DFT results

According to r²SCAN, Sr2GaTcO6 in Fm-3m has a dNN(Tc–O) of 1.95 Å, a dNN(Ga–O) of 1.96 Å and a dNN(Sr–O) of 2.76 Å.

At the r²SCAN level, Ba5Ga2Se8 in Cmce shows a r2SCAN Eg w/o SOC of 2.40 eV.